Crystal, Space group, Theory, Result
InGaBi, P21/m, r2SCAN+rVV10, ε_2 at 0.5 eV excluding the intraband (Drude) term 122; ε_2 at 0.75 eV excluding the intraband (Drude) term 65; ε_2 at 1 eV excluding the intraband (Drude) term 60; ε_2 at 1.25 eV excluding the intraband (Drude) term 65; ε_2 at 1.5 eV excluding the intraband (Drude) term 46; ε_2 at 2 eV excluding the intraband (Drude) term 32
Sm3Re2O9, P-1, r2SCAN meta-GGA, Re–O nearest-neighbor distance 1.87 Å; Sm–O nearest-neighbor distance 2.31 Å
K2PdSe2, Immm, r2SCAN+rVV10, band-gap shift per unit pressure 18.2 meV/GPa; calculated hydrostatic deformation potential of the gap (dE_g/dlnV) -0.60 eV; calculated dE_g^dir/d ln V -1.08 eV; bulk modulus B 33.1 GPa
C11H10N2O5, P-1, r2SCAN+SOC, SOC-corrected r2SCAN band gap 2.54 eV
Ga5Al2, C2/c, r2SCAN meta-GGA, ε_2 at 3 eV excluding the intraband (Drude) term 10; ε_2 at 5 eV excluding the intraband (Drude) term 1.7
Sr3CrSb2O9, P-3m1, r2SCAN+U, Fermi-level density of states 0.075 per eV per atom
Ca3Cu2O4Cl2, I4/mmm, r2SCAN meta-GGA, stiffness coefficient c11 225 GPa; stiffness coefficient c12 98.5 GPa; stiffness coefficient c13 32.2 GPa; stiffness coefficient c33 50.2 GPa; stiffness coefficient c44 33.4 GPa; stiffness coefficient c66 89.6 GPa
NaCaP3O9, P-1, r2SCAN+SOC, spin-splitting energy ΔE (VB) 0.00 meV; valence-band spin-splitting constant 0.00 eV Å; CB spin splitting 0.00 meV; k-linear conduction-band spin-splitting coefficient 0.00 eV Å
TlCuTeSe3, Cmcm, r2SCAN+rVV10, interband ε_2 averaged over 800–2500 nm 15
CrMn2SbN, P4/mmm, r2SCAN meta-GGA, stiffness coefficient c11 167 GPa; stiffness coefficient c12 58.5 GPa; stiffness coefficient c13 48.6 GPa; stiffness coefficient c33 178 GPa; stiffness coefficient c44 47.7 GPa; stiffness coefficient c66 54.3 GPa
Sc2GaAlC, P4/mmm, r2SCAN meta-GGA, Sc 3d projected DOS at the Fermi level (states/eV per Sc atom) 0.17; Ga 4s projected DOS at the Fermi level (states/eV per Ga atom) 0.002; Ga 4p projected DOS at the Fermi level (states/eV per Ga atom) 0.12; Al 3p projected DOS at the Fermi level (states/eV per Al atom) 0.041; C 2p projected DOS at the Fermi level (states/eV per C atom) 0.034
CaPd2Si, Pnma, r2SCAN meta-GGA, enthalpy of formation -0.85 eV/atom